Computed values

DFT (r2SCAN) predicts that tetragonal ZrRu2Si2 in I4/mmm has a mass per unit volume of 7.48 g/cm³, a cohesive energy of the solid of 6.36 eV per atom and a total density of states (TDOS) at E_F of 0.32 per eV per atom.

r²SCAN+rVV10 predicts that CsScSe2 in C2/c has a mass per unit volume of 3.73 g/cm³, a formation energy with respect to competing phases of 141 meV atom⁻¹ and a cohesive energy of the solid of 4.33 eV per atom.